crystal  space group  case  method  remark  result  experiment
monoclinic Fe$_4$Co  C2/c  (001) surface plane, 4.4 Å thick  DFT-r2SCAN  doubtful: it includes the strain energy of another functional's geometry  specific surface energy 3.9 J/m2  -
orthorhombic MgSiN$_2$  Pna2$_1$  (010) surface plane, 13.0 Å thick  DFT (LDA)  -  ionization potential (IP) 5.6 eV  -
monoclinic Ge$_2$STe  Cm  (010) surface plane, 8.1 Å thick  HSE06@PBE  -  electron affinity 3.8 eV  -
monoclinic ScInN$_2$  C2/m  -  PET-OMat-S (machine-learned potential)  -  bulk modulus K 178 GPa  -
trigonal Ga$_3$Al$_3$As$_5$Sb  P3m1  As-site Se (SeAs) (site 3 of 5), 1-in-15 replacement  PBEsol0  -  calculated largest spacing between adjacent energy levels near the Fermi level 0.336 eV; calculated occupied-unoccupied gap 0.000 eV  -
rhombohedral Mo$_3$WS$_4$Se$_4$  R3m  Se-site Br (BrSe) (next to 3 Mo), 1-in-8 replacement  SevenNet-l3i5+D3(BJ) (machine-learned potential)  -  substitution energy 0.2 eV  -
monoclinic InTe  C2/m  (110) surface plane, 8.3 Å thick  DFT-PBE  -  electron affinity 4.7 eV  -
stishovite (SiO$_2$)  P4$_2$/mnm  (001) surface plane, 8.0 Å thick  DFT (LDA)  -  specific surface energy 3.1 J/m2  SiO2 (phase not stated): mean surface energy 0.2577 J/m² (powder, filler surface in air, sum of dispersion and polar components, gravimetric wetting measurement)
hexagonal CaCu$_5$  P6/mmm  neutral missing Ca atom (VCa), 36-atom supercell  DFT-PBE  -  average outward displacement of the defect's nearest neighbors -0.046 angstrom; largest host-atom relaxation distance 0.209 angstrom  -
orthorhombic BN  Fmm2  two-dimensional crystal, 3 layers thick  rev-vdW-DF2  -  energy of cleavage 0.4 J/m2  -
rock-salt SnTe  -  -  DFT-HSE06  -  calculated direct gap E$_g$,dir 0.190 eV  band gap 0.18 eV (NaCl type, at L)
BiInO3  Pnma  (100) surface, 12.2 Å film  DFT-PBEsol  doubtful: it includes the strain energy of another functional's geometry  specific surface energy 0.9 J/m2  -
rhombohedral LiCuHBr  R3m  (11$\bar{2}$0) surface plane, 3.8 Å thick  GLLB-SC  -  calculated bandgap energy 6.2 eV  -
Hf2TiSnS8  Cm  -  PBE+D3(BJ)  -  formation energy per atom -1.3 eV/atom  -
rhombohedral ZnTlGaO$_4$  R3m  -  DFT-PBEsol  without LO-TO splitting  highest optical phonon frequency at Γ 598 1/cm  -
hexagonal PbSi$_2$C$_3$  P6$_3$mc  neutral C-on-Si antisite (CSi) (site 2 of 2), 36-atom supercell  DFT-PBEsol  -  calculated largest spacing between adjacent energy levels near the Fermi level 0.339 eV; calculated occupied-unoccupied gap 0.339 eV  -